Relaxed structures from a DFT study of Re on Al's site in Al2SbAs (P-4m2)

They can include metastable forms and reference structures, such as a clean host or a free molecule. Learned potentials proposed many of the starting structures, and made any amorphous part.

A periodic cell (Al47As24ReSb24), relaxed in r2SCAN+rVV10:
96
Lattice="0 8.3578 11.8363 8.3578 -12.5367 0 8.3578 12.5367 0" pbc="T T T"
Sb 4.18 -4.179 0.006
Sb 8.36 -4.198 0.004
Sb 12.538 -4.181 0.005
Sb 4.178 -0.005 0
Sb 8.36 -0.004 0.004
Sb 12.54 -0.007 0
Sb 4.18 4.182 0
Sb 8.36 4.183 0.006
Sb 8.359 8.371 0.005
Sb 8.361 -12.459 0.058
Sb 8.361 -8.432 0.05
Al 8.36 -6.286 1.612
Al 4.18 -2.09 1.601
Al 8.359 -2.099 1.598
Al 12.537 -2.092 1.6
Al 4.192 2.088 1.589
Al 8.363 2.09 1.598
Al 12.532 2.09 1.585
Al 4.181 6.268 1.601
Al 8.359 6.276 1.601
Al 12.538 6.268 1.6
Al 8.359 10.462 1.61
Re 8.355 -10.443 1.659
As 2.061 2.088 2.94
As 14.656 2.089 2.946
As 6.267 -6.259 2.964
As 10.452 -6.26 2.966
As 6.269 -2.088 2.963
As 10.447 -2.09 2.963
As 6.272 2.09 2.965
As 10.452 2.091 2.965
As 6.269 6.266 2.965
As 10.448 6.266 2.963
As 6.267 10.435 2.964
As 10.45 10.435 2.966
Al 6.268 -4.175 4.328
Al 10.45 -4.176 4.33
Al 2.087 -0.014 4.319
Al 6.265 0 4.326
Al 10.451 0 4.325
Al 14.63 -0.016 4.321
Al 2.09 4.19 4.323
Al 6.266 4.179 4.33
Al 10.45 4.18 4.329
Al 14.631 4.193 4.322
Al 6.268 8.352 4.331
Al 10.448 8.351 4.33
Sb 8.359 -4.179 5.92
Sb 4.175 0.002 5.922
Sb 8.36 0.001 5.915
Sb 12.54 0.002 5.922
Sb 0.003 4.185 5.922
Sb 4.179 4.178 5.927
Sb 8.359 4.177 5.921
Sb 12.541 4.177 5.925
Sb 4.181 8.352 5.926
Sb 8.359 8.359 5.924
Sb 12.538 8.354 5.924
Sb 8.359 12.532 5.92
Al 8.36 -6.266 7.52
Al 8.359 -2.088 7.511
Al 4.179 2.087 7.524
Al 8.359 2.087 7.516
Al 12.54 2.087 7.522
Al 4.178 6.268 7.527
Al 8.359 6.268 7.517
Al 12.541 6.269 7.523
Al 4.187 10.446 7.516
Al 8.359 10.449 7.521
Al 12.532 10.446 7.515
Al 8.359 14.626 7.511
As 6.268 -2.09 8.872
As 10.449 -2.088 8.87
As 6.275 2.086 8.885
As 10.444 2.086 8.883
As 2.085 6.271 8.889
As 6.272 6.264 8.884
As 10.447 6.265 8.882
As 14.632 6.272 8.888
As 6.27 10.447 8.887
As 10.447 10.447 8.885
As 6.273 14.628 8.882
As 10.444 14.628 8.882
Al 6.272 -0.012 10.24
Al 10.448 -0.011 10.241
Al 2.091 4.179 10.248
Al 6.268 4.175 10.248
Al 10.45 4.176 10.246
Al 14.627 4.18 10.247
Al 2.087 8.37 10.242
Al 6.27 8.355 10.246
Al 10.448 8.355 10.244
Al 14.631 8.369 10.244
Al 6.271 12.539 10.246
Al 10.447 12.539 10.245
Sb 12.54 12.541 11.834

A periodic cell (Al47As24ReSb24, charge -1, atomic moments summing to 0.7 μB), relaxed in r2SCAN+rVV10:
96
Lattice="0 8.3578 11.8363 8.3578 -12.5367 0 8.3578 12.5367 0" pbc="T T T"
Sb 8.357 -4.2 0.004
Sb 8.358 -0.001 0.001
Sb 8.359 8.378 0.002
Sb 8.356 -12.403 0.093
Sb 8.354 -8.494 0.089
Al 8.357 -6.314 1.584
Al 4.179 -2.086 1.592
Al 8.359 -2.098 1.594
Al 12.538 -2.086 1.591
Al 4.247 2.088 1.597
Al 8.361 2.092 1.599
Al 12.476 2.088 1.598
Al 4.177 6.261 1.592
Al 8.357 6.278 1.593
Al 12.537 6.26 1.59
Al 8.358 10.491 1.585
Re 8.364 -10.446 1.767
As 2.159 2.09 2.903
As 14.566 2.09 2.9
As 6.266 -6.26 2.955
As 10.448 -6.26 2.956
As 6.269 -2.088 2.96
As 10.447 -2.089 2.961
As 6.306 2.09 2.977
As 10.415 2.089 2.978
As 6.268 6.267 2.959
As 10.446 6.266 2.959
As 6.266 10.438 2.956
As 10.449 10.438 2.956
Al 6.269 -4.181 4.322
Al 10.445 -4.181 4.323
Al 2.107 0.01 4.289
Al 6.269 -0.003 4.333
Al 10.443 -0.003 4.333
Al 14.61 0.012 4.289
Al 2.106 4.17 4.291
Al 6.267 4.182 4.331
Al 10.445 4.182 4.332
Al 14.61 4.168 4.289
Al 6.265 8.359 4.322
Al 10.448 8.358 4.32
Sb 8.359 -8.356 5.883
Sb 8.357 -4.177 5.923
Sb 4.174 -0.007 5.924
Sb 8.357 -0.012 5.932
Sb 12.541 -0.007 5.922
Sb 4.175 4.184 5.925
Sb 8.357 4.18 5.927
Sb 12.541 4.182 5.923
Sb 4.178 8.356 5.922
Sb 8.358 8.363 5.918
Sb 12.537 8.356 5.919
Sb 8.36 12.541 5.88
Al 8.358 -6.281 7.503
Al 8.357 -2.096 7.537
Al 4.186 2.088 7.515
Al 8.358 2.087 7.522
Al 12.53 2.087 7.515
Al 4.174 6.268 7.524
Al 8.358 6.273 7.517
Al 12.541 6.269 7.521
Al 4.171 10.445 7.524
Al 12.544 10.445 7.522
Al 8.357 10.466 7.5
Al 8.359 14.629 7.483
As 6.266 -2.095 8.893
As 10.448 -2.093 8.892
As 6.272 2.081 8.888
As 10.444 2.081 8.888
As 2.08 6.273 8.884
As 6.27 6.269 8.883
As 10.445 6.27 8.882
As 14.633 6.272 8.883
As 6.271 10.45 8.876
As 10.443 10.452 8.875
As 6.274 14.629 8.865
As 10.441 14.629 8.865
Al 2.086 4.179 10.235
Al 6.269 4.175 10.241
Al 10.445 4.176 10.241
Al 14.63 4.179 10.235
Al 6.265 8.359 10.244
Al 10.448 8.36 10.242
Al 6.266 12.545 10.237
Al 10.446 12.545 10.238
Al 6.298 -0.012 10.271
Al 10.413 -0.011 10.274
Al 2.053 8.363 10.273
Al 14.659 8.36 10.271
Sb 4.176 4.176 11.834
Sb 12.54 4.176 11.834
Sb 4.176 8.361 11.833
Sb 12.537 8.361 11.831
Sb 4.181 12.53 11.831
Sb 8.357 12.542 11.835
Sb 12.533 12.529 11.83

A periodic cell (Al47As24ReSb24, charge +1, atomic moments summing to 0.8 μB), relaxed in r2SCAN+rVV10:
96
Lattice="0 8.3578 11.8363 8.3578 -12.5367 0 8.3578 12.5367 0" pbc="T T T"
Sb 4.181 -4.18 0.006
Sb 8.359 -4.204 0
Sb 12.538 -4.181 0.006
Sb 4.177 -0.008 0
Sb 8.359 -0.007 0.001
Sb 12.541 -0.009 0.001
Sb 4.177 4.193 0
Sb 8.36 4.188 0.004
Sb 8.36 8.377 0.003
Sb 8.359 -12.437 0.081
Sb 8.362 -8.459 0.082
Al 8.361 -6.282 1.618
Al 4.183 -2.094 1.601
Al 8.358 -2.104 1.593
Al 12.534 -2.096 1.601
Al 4.223 2.092 1.57
Al 8.361 2.091 1.589
Al 12.498 2.094 1.568
Al 4.186 6.275 1.605
Al 8.359 6.281 1.601
Al 12.533 6.275 1.604
Al 8.36 10.459 1.615
Re 8.355 -10.448 1.717
As 6.266 -6.254 2.962
As 10.454 -6.256 2.963
As 6.271 -2.088 2.958
As 10.444 -2.089 2.957
As 2.09 2.09 2.952
As 6.279 2.093 2.968
As 10.443 2.094 2.967
As 14.626 2.093 2.956
As 6.272 6.268 2.964
As 10.445 6.267 2.962
As 6.266 10.432 2.959
As 10.452 10.431 2.962
Al 6.268 -4.169 4.328
Al 10.45 -4.17 4.328
Al 2.08 -0.041 4.33
Al 6.269 -0.003 4.318
Al 10.448 -0.002 4.316
Al 14.641 -0.041 4.33
Al 2.086 4.219 4.339
Al 6.27 4.184 4.328
Al 10.445 4.185 4.328
Al 14.634 4.221 4.338
Al 6.272 8.349 4.332
Al 10.447 8.347 4.333
Sb 8.359 -4.18 5.915
Sb 4.18 0.009 5.913
Sb 8.361 0.006 5.908
Sb 12.539 0.013 5.911
Sb 0.003 4.183 5.932
Sb 4.184 4.177 5.93
Sb 8.358 4.177 5.923
Sb 12.533 4.173 5.927
Sb 4.181 8.353 5.92
Sb 8.359 8.359 5.925
Sb 12.539 8.353 5.921
Sb 8.361 12.535 5.93
Al 8.359 -6.257 7.523
Al 8.359 -2.085 7.494
Al 4.179 2.085 7.529
Al 8.359 2.085 7.514
Al 12.54 2.085 7.528
Al 4.173 6.275 7.528
Al 8.359 6.267 7.516
Al 12.546 6.274 7.525
Al 4.199 10.449 7.502
Al 8.359 10.444 7.524
Al 12.522 10.448 7.504
Al 8.36 14.627 7.522
As 6.27 -2.086 8.856
As 10.449 -2.084 8.853
As 6.28 2.081 8.89
As 10.438 2.082 8.889
As 2.078 6.278 8.897
As 6.269 6.259 8.88
As 10.449 6.26 8.879
As 14.639 6.279 8.897
As 6.27 10.448 8.885
As 10.449 10.447 8.884
As 6.272 14.632 8.885
As 10.447 14.631 8.884
Al 6.266 -0.023 10.231
Al 10.456 -0.022 10.229
Al 6.266 4.175 10.249
Al 10.451 4.176 10.248
Al 2.098 8.387 10.23
Al 6.27 8.352 10.236
Al 10.446 8.352 10.236
Al 14.619 8.386 10.232
Al 6.273 12.54 10.24
Al 10.446 12.539 10.24
Al 2.092 4.182 10.251
Al 14.626 4.182 10.252
Sb 12.543 12.551 11.835

A periodic cell (Al23As12ReSb12, charge +2, net moment 2 μB), relaxed in HSE06:
48
Lattice="-4.1789 -8.3578 -5.9181 4.1789 -8.3578 5.9181 -8.3578 4.1789 5.9181" pbc="T T T"
Sb -4.162 -8.274 -5.849
As -6.261 -6.267 -2.997
Al -2.123 -12.571 -1.606
Al -6.251 -8.413 -1.606
Al -2.114 -8.412 -1.583
Al -6.246 -4.134 -1.604
Al -2.116 -4.125 -1.583
Sb -4.187 -12.519 -0.003
Sb -4.189 -8.353 0.001
Sb -8.352 -4.21 -0.014
Sb -4.188 -4.192 0.008
Sb 0.016 -12.613 0.066
Al -8.298 -2.095 1.53
Al -4.181 -10.438 1.585
Al -8.346 -6.295 1.58
Al -4.182 -6.28 1.603
Al -0.005 -6.268 1.589
Al -4.194 -2.102 1.589
Re 0.01 -14.622 1.701
Al -0.001 -10.437 1.663
Al 0.002 -2.099 1.661
As -6.28 -10.44 2.936
As -2.084 -6.271 2.946
As -10.437 -2.095 2.935
As -2.104 -2.112 2.949
As -2.105 -10.429 2.96
As -10.417 -6.295 2.966
As -6.283 -6.286 2.962
As -6.274 -2.099 2.966
Al -6.227 -12.503 4.283
Al -6.223 -8.38 4.295
Al -2.092 -8.341 4.312
Al 2.053 -8.317 4.314
Al -6.269 -4.194 4.309
Al -2.099 -4.195 4.31
Al -6.271 -0.002 4.305
Sb -0.009 -8.371 5.925
Sb -4.172 -8.336 5.924
Sb -8.362 -4.202 5.903
Sb -4.183 -4.177 5.902
Sb -8.362 0.024 5.902
Sb -4.175 0.005 5.884
Al -0.068 -6.259 7.459
Al -4.18 -6.243 7.499
Al -4.176 -2.086 7.472
As -2.106 -6.255 8.891
As -6.244 -6.237 8.89
As -6.254 -2.084 8.855

A periodic cell (Al23As12ReSb12, charge +1, net moment 1 μB), relaxed in HSE06:
48
Lattice="-4.1789 -8.3578 -5.9181 4.1789 -8.3578 5.9181 -8.3578 4.1789 5.9181" pbc="T T T"
Sb -4.163 -8.266 -5.837
As -6.263 -6.271 -2.992
Al -2.093 -12.565 -1.593
Al -6.257 -8.401 -1.613
Al -2.108 -8.398 -1.591
Al -6.254 -4.145 -1.612
Al -2.107 -4.137 -1.588
Sb -4.183 -12.525 -0.007
Sb -4.19 -8.356 -0.003
Sb -8.354 -4.198 -0.018
Sb -4.189 -4.187 0.003
Sb 0.015 -12.63 0.077
Al -8.321 -2.092 1.545
Al 0 -10.458 1.623
Al -4.183 -10.442 1.585
Al -8.35 -6.284 1.579
Al -4.184 -6.276 1.598
Al 0 -6.267 1.585
Al -4.185 -2.094 1.584
Al 0.011 -2.081 1.626
Re 0.009 -14.626 1.709
As -6.279 -10.442 2.94
As -2.085 -6.27 2.946
As -10.442 -2.091 2.946
As -2.095 -2.111 2.945
As -2.099 -10.432 2.952
As -10.42 -6.293 2.967
As -6.281 -6.284 2.962
As -6.269 -2.095 2.956
Al -6.258 -12.508 4.3
Al -6.257 -8.378 4.311
Al -2.091 -8.347 4.31
Al 2.088 -8.327 4.327
Al -6.271 -4.187 4.309
Al -2.094 -4.189 4.309
Al -6.273 -0.001 4.306
Sb -0.004 -8.362 5.917
Sb -4.175 -8.341 5.913
Sb -8.363 -4.195 5.906
Sb -4.181 -4.181 5.904
Sb -8.359 0.019 5.909
Sb -4.175 0.002 5.89
Al -4.187 -6.255 7.503
Al -0.05 -6.259 7.477
Al -4.18 -2.088 7.48
As -2.11 -6.254 8.887
As -6.255 -6.241 8.887
As -6.257 -2.086 8.865

A periodic cell (Al23As12ReSb12), relaxed in HSE06 with forces of up to 0.20 eV/Å left:
48
Lattice="-4.1789 -8.3578 -5.9181 4.1789 -8.3578 5.9181 -8.3578 4.1789 5.9181" pbc="T T T"
As -6.242 -6.253 -2.984
As -2.113 -6.258 -2.969
As -2.078 -10.447 -2.942
Al -2.078 -12.533 -1.578
Al -6.265 -8.354 -1.611
Al -2.1 -8.357 -1.595
Al -6.265 -4.156 -1.606
Al -2.1 -4.153 -1.593
Sb -4.18 -12.516 0.004
Sb -0.01 -8.36 0.005
Sb -8.349 -8.342 0
Sb -4.189 -8.347 0.004
Sb -8.352 -4.167 0
Sb -4.185 -4.159 0.005
Sb -0.006 -4.148 0.004
Sb 0.013 -16.62 0.069
Sb 0.009 -12.602 0.066
Al -0.002 -10.453 1.618
Al -4.186 -10.429 1.599
Al -8.358 -6.256 1.595
Al -4.181 -6.255 1.592
Al 0.004 -6.253 1.595
Al -8.352 -2.073 1.586
Al -4.185 -2.075 1.597
Al 0.006 -2.056 1.618
Re 0.004 -14.609 1.671
As -6.275 -10.426 2.965
As -2.097 -10.423 2.967
As 2.094 -10.421 2.974
As -6.272 -6.262 2.965
As -2.087 -6.252 2.958
As 2.09 -6.254 2.971
As -6.272 -2.076 2.97
As -2.094 -2.086 2.962
Al -6.27 -12.509 4.328
Al -6.27 -8.349 4.333
Al -2.092 -8.337 4.324
Al 2.102 -8.335 4.341
Al -6.275 -4.169 4.325
Al -2.093 -4.167 4.324
Al -6.269 0.018 4.327
Sb -4.175 -8.331 5.926
Sb -0.001 -8.345 5.921
Sb -4.183 -4.164 5.923
Al -4.184 -6.246 7.522
Al -0.016 -6.25 7.505
Al -4.183 -2.073 7.513
As -2.093 -6.245 8.891

A periodic cell (Al23As12ReSb12, charge +4), relaxed in HSE06 with forces of up to 0.19 eV/Å left:
48
Lattice="-4.1789 -8.3578 -5.9181 4.1789 -8.3578 5.9181 -8.3578 4.1789 5.9181" pbc="T T T"
As -6.196 -6.273 -3.029
Al -2.151 -12.548 -1.621
Al -6.243 -8.441 -1.582
Al -2.116 -8.392 -1.588
Al -6.225 -4.113 -1.596
Al -2.12 -4.125 -1.591
Sb -4.173 -12.51 0.026
Sb -4.18 -8.346 0.002
Sb -8.341 -4.225 -0.029
Sb -4.179 -4.208 0.02
Sb -0.01 -4.159 -0.015
Sb 0.01 -16.581 0.062
Sb -0.002 -12.673 0.128
Al -8.258 -2.094 1.54
Al -4.167 -10.419 1.606
Al -8.358 -6.3 1.595
Al -4.191 -6.288 1.623
Al -0.023 -6.271 1.596
Al -4.193 -2.123 1.609
Re 0.017 -14.662 1.69
Al -0.006 -10.402 1.66
Al -0.005 -2.145 1.683
As -6.282 -10.419 2.926
As -10.449 -2.061 2.868
As -2.093 -10.43 2.962
As -10.422 -6.275 2.964
As -6.301 -6.275 2.96
As -2.092 -6.292 2.955
As -6.265 -2.093 2.973
As -2.106 -2.12 2.956
Al -6.202 -12.498 4.253
Al -6.242 -8.363 4.281
Al -2.084 -8.351 4.324
Al 2.005 -8.327 4.279
Al -6.274 -4.193 4.301
Al -2.074 -4.225 4.31
Al -6.289 -0.002 4.306
Sb -0.008 -8.39 5.949
Sb -4.197 -8.325 5.912
Sb -8.356 -4.18 5.888
Sb -4.176 -4.169 5.867
Sb -4.181 0.013 5.856
Al -0.077 -6.27 7.489
Al -4.181 -6.23 7.507
Al -4.174 -2.098 7.483
As -2.117 -6.259 8.894
As -6.246 -6.239 8.878
As -6.244 -2.064 8.856

A periodic cell (Al23As12ReSb12, charge -2, net moment 2 μB), relaxed in HSE06 with forces of up to 0.14 eV/Å left:
48
Lattice="-4.1789 -8.3578 -5.9181 4.1789 -8.3578 5.9181 -8.3578 4.1789 5.9181" pbc="T T T"
As -2.088 -10.422 -2.954
As -6.301 -6.273 -2.975
Al -2.032 -12.534 -1.615
Al -6.267 -8.333 -1.615
Al -2.077 -8.323 -1.621
Al -6.291 -4.204 -1.613
Al -2.086 -4.208 -1.62
Sb -0.022 -16.546 0.037
Sb 0 -12.715 0.031
Sb -4.141 -12.552 -0.011
Sb -8.353 -8.351 0.014
Sb 0 -8.395 0.012
Sb -4.171 -8.348 -0.008
Sb -8.382 -4.157 -0.007
Sb -4.178 -4.175 -0.016
Sb -0.007 -4.145 0.018
Al -4.185 -10.45 1.575
Al -0.013 -10.55 1.554
Al -4.174 -6.255 1.582
Al 0.009 -6.27 1.571
Al -8.366 -6.242 1.592
Al -8.342 -2.088 1.614
Al -4.145 -2.087 1.584
Al 0.019 -1.992 1.562
Re -0.004 -14.626 1.746
As -2.096 -10.458 2.949
As 2.06 -10.48 2.949
As -6.27 -10.447 2.949
As -10.421 -2.088 2.944
As -6.262 -6.251 2.951
As -2.079 -6.267 2.955
As 2.077 -6.282 2.958
As -6.226 -2.083 2.955
As -2.062 -2.084 2.959
Al -6.328 -12.537 4.327
Al -6.311 -8.357 4.319
Al -2.085 -8.37 4.316
Al 2.127 -8.385 4.307
Al -6.266 -4.168 4.319
Al -2.065 -4.173 4.321
Al -6.271 0.003 4.329
Sb -4.189 -8.372 5.899
Sb 0.02 -8.352 5.902
Sb -4.169 -4.181 5.922
Al -4.214 -6.289 7.509
Al -0.03 -6.277 7.528
Al -4.193 -2.085 7.52
As -2.132 -6.28 8.873

A periodic cell (Al23As12ReSb12, charge +4, net moment 2 μB), relaxed in HSE06:
48
Lattice="-4.1789 -8.3578 -5.9181 4.1789 -8.3578 5.9181 -8.3578 4.1789 5.9181" pbc="T T T"
Sb -4.166 -8.285 -5.853
As -6.259 -6.27 -2.998
Al -2.1 -12.567 -1.611
Al -6.251 -8.419 -1.628
Al -2.084 -8.409 -1.594
Al -6.25 -4.138 -1.619
Al -2.087 -4.125 -1.594
Sb -0.008 -8.38 -0.009
Sb -4.186 -8.348 -0.036
Sb -8.354 -4.223 -0.046
Sb -4.184 -4.2 -0.025
Sb 0.009 -12.6 0.067
Al -4.173 -10.434 1.637
Al -8.358 -6.302 1.627
Al -0.002 -6.266 1.57
Al -8.303 -2.091 1.563
Al -4.19 -2.108 1.643
Al 0.01 -2.101 1.639
Re 0.013 -14.623 1.681
Al 0.004 -10.433 1.65
Al -4.182 -6.285 1.668
As -6.277 -10.436 2.943
As -2.07 -6.273 2.946
As -10.434 -2.094 2.936
As -2.088 -2.117 2.94
As -2.092 -10.43 2.961
As -10.429 -6.296 2.968
As -6.29 -6.289 2.972
As -6.279 -2.103 2.968
Al -6.253 -12.502 4.29
Al -6.253 -8.38 4.309
Al -2.086 -8.343 4.302
Al 2.075 -8.314 4.307
Al -6.301 -4.194 4.315
Al -2.086 -4.196 4.292
Al -6.301 -0.002 4.301
Sb -4.179 0.001 5.84
Sb -0.003 -8.376 5.903
Sb -4.173 -8.323 5.89
Sb -4.182 -4.166 5.856
Sb -0.002 -4.157 5.891
Sb -8.361 0.022 5.902
Al -0.065 -6.257 7.509
Al -4.189 -6.234 7.543
Al -4.18 -2.089 7.528
As -2.114 -6.25 8.894
As -6.255 -6.232 8.893
As -6.265 -2.08 8.857

A periodic cell (Al23As12ReSb12, net moment 2 μB), relaxed in HSE06 with forces of up to 0.10 eV/Å left:
48
Lattice="-4.1789 -8.3578 -5.9181 4.1789 -8.3578 5.9181 -8.3578 4.1789 5.9181" pbc="T T T"
Re -4.17 -6.266 -4.067
As -6.391 -6.275 -3.038
Al -6.278 -4.18 -1.65
Al -2.062 -12.561 -1.563
Al -6.277 -8.371 -1.646
Al -2.079 -8.365 -1.623
Al -2.083 -4.175 -1.621
Sb -8.341 -8.36 -0.011
Sb -4.187 -8.345 -0.042
Sb -8.342 -4.19 -0.016
Sb -4.187 -4.199 -0.04
Sb 0.007 -16.555 0.105
Sb 0.008 -12.693 0.103
Al -0.008 -10.492 1.594
Al -4.197 -10.434 1.562
Al -8.345 -6.275 1.587
Al -4.188 -6.276 1.577
Al 0.004 -6.269 1.581
Al -8.238 -2.092 1.553
Al -4.145 -2.102 1.555
Al 0.033 -2.044 1.593
As -6.275 -10.438 2.948
As -2.112 -10.439 2.934
As -2.091 -6.269 2.935
As -10.312 -2.094 2.906
As -2.07 -2.106 2.931
As 2.073 -10.424 2.98
As -10.418 -6.29 2.974
As -6.269 -6.289 2.968
As 2.087 -6.267 2.965
As -6.198 -2.094 2.956
Al -6.292 -12.498 4.345
Al -6.288 -8.381 4.348
Al -2.1 -8.355 4.297
Al -6.261 -4.186 4.311
Al -2.097 -4.181 4.3
Al -6.263 -0.001 4.318
Al 2.111 -8.331 4.357
Sb -0.017 -8.354 5.906
Sb -4.172 -8.344 5.915
Sb -8.358 -4.202 5.912
Sb -4.178 -4.18 5.915
Sb -0.013 -4.175 5.904
Sb -8.358 0.021 5.915
Al -4.221 -6.26 7.516
Al -0.139 -6.261 7.487
Al -4.189 -2.089 7.503
As -2.167 -6.248 8.913

A periodic cell (Al23As12ReSb12, charge -1, net moment 3 μB), relaxed in HSE06:
48
Lattice="-4.1789 -8.3578 -5.9181 4.1789 -8.3578 5.9181 -8.3578 4.1789 5.9181" pbc="T T T"
Re -4.175 -6.256 -4.12
As -2.08 -10.412 -2.942
As -6.356 -6.258 -2.929
Al -2.055 -12.529 -1.606
Al -6.272 -8.334 -1.592
Al -2.078 -8.326 -1.591
Al -6.288 -4.174 -1.594
Al -2.085 -4.168 -1.586
Sb -0.018 -16.53 0.027
Sb 0.001 -12.7 0.022
Sb -4.157 -12.533 -0.005
Sb 0.004 -8.385 0.024
Sb -8.359 -8.341 0.022
Sb -4.174 -8.33 0.002
Sb -4.183 -4.164 0
Sb -8.38 -4.146 0.007
Sb 0.001 -4.12 0.031
Al -0.006 -10.538 1.569
Al -4.179 -10.435 1.578
Al 0.001 -6.254 1.577
Al -8.361 -6.235 1.598
Al -4.179 -6.246 1.599
Al -8.32 -2.069 1.611
Al -4.146 -2.07 1.592
Al 0.023 -1.971 1.578
As -6.268 -10.433 2.943
As 2.067 -10.452 2.965
As -2.093 -10.446 2.952
As -2.082 -6.253 2.96
As 2.076 -6.261 2.955
As -6.268 -6.248 2.966
As -10.362 -2.067 2.999
As -6.224 -2.068 2.964
As -2.063 -2.066 2.962
Al -6.308 -12.508 4.327
Al -6.295 -8.355 4.32
Al -2.088 -8.354 4.315
Al 2.106 -8.349 4.316
Al -6.269 -4.158 4.326
Al -2.073 -4.157 4.32
Al -6.272 0.019 4.334
Sb -4.184 -8.351 5.909
Sb 0.005 -8.338 5.914
Sb -4.172 -4.169 5.92
Al -4.214 -6.266 7.513
Al -0.053 -6.257 7.526
Al -4.194 -2.078 7.517
As -2.14 -6.255 8.887

A periodic cell (Al23As12ReSb12, charge -1, net moment 1 μB), relaxed in HSE06 with forces of up to 0.13 eV/Å left:
48
Lattice="-4.1789 -8.3578 -5.9181 4.1789 -8.3578 5.9181 -8.3578 4.1789 5.9181" pbc="T T T"
As -6.331 -6.254 -3.027
As -2.077 -10.443 -2.937
Al -2.054 -12.531 -1.556
Al -6.285 -8.325 -1.63
Al -2.07 -8.329 -1.618
Al -6.295 -4.183 -1.628
Al -2.079 -4.179 -1.616
Sb -4.181 -12.523 0.002
Sb -0.002 -8.362 0.008
Sb -8.349 -8.337 0.007
Sb -4.183 -8.336 -0.028
Sb -8.354 -4.158 0.006
Sb -4.187 -4.17 -0.026
Sb -0.008 -4.144 0.012
Sb -0.003 -16.566 0.101
Sb 0.005 -12.652 0.099
Al -0.009 -10.475 1.593
Al -4.193 -10.422 1.576
Al -4.184 -6.255 1.577
Al 0.009 -6.253 1.587
Al -8.36 -6.246 1.597
Al -8.286 -2.071 1.595
Al -4.149 -2.083 1.575
Al 0.02 -2.032 1.593
Re 0.01 -14.611 1.776
As -10.367 -2.077 2.915
As -6.273 -10.427 2.966
As -2.108 -10.428 2.955
As 2.073 -10.427 2.976
As -6.267 -6.26 2.968
As -2.09 -6.254 2.951
As 2.084 -6.259 2.979
As -6.21 -2.073 2.973
As -2.075 -2.083 2.959
Al -2.092 -8.345 4.321
Al -6.264 -4.165 4.33
Al -2.086 -4.164 4.323
Al -6.271 0.02 4.339
Al -6.305 -12.504 4.362
Al -6.295 -8.351 4.358
Al 2.114 -8.343 4.364
Sb -4.174 -8.34 5.92
Sb -0.009 -8.34 5.92
Sb -4.176 -4.168 5.926
Al -4.211 -6.258 7.518
Al -0.08 -6.25 7.517
Al -4.189 -2.074 7.515
As -2.147 -6.242 8.906

A periodic cell (Al23As12ReSb12, charge +2, net moment 2 μB), relaxed in DD-RSH-CAM with forces of up to 0.13 eV/Å left:
48
Lattice="-4.1789 -8.3578 -5.9181 4.1789 -8.3578 5.9181 -8.3578 4.1789 5.9181" pbc="T T T"
Sb -4.162 -8.28 -5.851
As -6.271 -6.267 -2.995
Al -2.122 -12.571 -1.606
Al -6.251 -8.411 -1.609
Al -2.115 -8.41 -1.585
Al -6.246 -4.136 -1.607
Al -2.117 -4.127 -1.586
Sb -4.188 -12.518 -0.004
Sb -4.19 -8.353 0.001
Sb -8.351 -4.21 -0.014
Sb -4.189 -4.192 0.008
Sb 0.018 -12.607 0.063
Al -8.295 -2.095 1.531
Al -4.181 -10.438 1.586
Al -8.346 -6.294 1.581
Al -4.182 -6.28 1.604
Al -0.005 -6.268 1.59
Al -4.193 -2.102 1.589
Re 0.01 -14.621 1.709
Al -0.001 -10.438 1.665
Al 0.003 -2.098 1.663
As -6.28 -10.44 2.935
As -2.084 -6.27 2.946
As -10.425 -2.096 2.938
As -2.106 -10.429 2.961
As -10.416 -6.295 2.966
As -6.283 -6.286 2.962
As -6.271 -2.099 2.967
As -2.105 -2.112 2.95
Al -6.228 -12.503 4.283
Al -6.223 -8.38 4.294
Al -2.092 -8.341 4.31
Al 2.054 -8.317 4.313
Al -6.269 -4.195 4.308
Al -2.099 -4.195 4.308
Al -6.27 -0.002 4.303
Sb -0.01 -8.371 5.925
Sb -4.171 -8.335 5.925
Sb -8.362 -4.203 5.901
Sb -4.183 -4.176 5.902
Sb -8.362 0.025 5.901
Sb -4.175 0.005 5.884
Al -0.072 -6.258 7.459
Al -4.181 -6.243 7.5
Al -4.176 -2.086 7.473
As -2.109 -6.255 8.892
As -6.244 -6.237 8.891
As -6.253 -2.084 8.854

A periodic cell (Al23As12ReSb12, charge +1, net moment 1 μB), relaxed in DD-RSH-CAM:
48
Lattice="-4.1789 -8.3578 -5.9181 4.1789 -8.3578 5.9181 -8.3578 4.1789 5.9181" pbc="T T T"
Sb -4.161 -8.265 -5.835
As -6.261 -6.271 -2.993
Al -2.091 -12.565 -1.592
Al -6.256 -8.399 -1.617
Al -2.109 -8.397 -1.593
Al -6.254 -4.147 -1.615
Al -2.108 -4.139 -1.591
Sb -4.183 -12.525 -0.007
Sb -4.19 -8.355 -0.003
Sb -8.353 -4.198 -0.018
Sb -4.189 -4.187 0.003
Sb 0.015 -12.63 0.078
Al -8.323 -2.092 1.548
Al 0.001 -10.458 1.625
Al -4.183 -10.442 1.585
Al -8.35 -6.283 1.579
Al -4.184 -6.277 1.599
Al 0.001 -6.267 1.587
Al -4.185 -2.094 1.585
Al 0.012 -2.08 1.627
Re 0.009 -14.625 1.705
As -6.28 -10.442 2.94
As -2.085 -6.27 2.946
As -10.443 -2.092 2.946
As -2.095 -2.111 2.945
As -2.1 -10.433 2.953
As -10.419 -6.293 2.968
As -6.282 -6.285 2.963
As -6.269 -2.095 2.955
Al -6.259 -12.507 4.301
Al -6.257 -8.379 4.311
Al -2.091 -8.348 4.309
Al 2.088 -8.327 4.327
Al -6.271 -4.187 4.308
Al -2.094 -4.189 4.308
Al -6.273 -0.001 4.304
Sb -0.004 -8.361 5.917
Sb -4.174 -8.341 5.914
Sb -8.364 -4.195 5.906
Sb -4.181 -4.181 5.904
Sb -8.36 0.019 5.908
Sb -4.174 0.002 5.889
Al -4.188 -6.255 7.504
Al -0.049 -6.259 7.479
Al -4.18 -2.088 7.481
As -2.11 -6.254 8.887
As -6.254 -6.242 8.888
As -6.256 -2.086 8.866
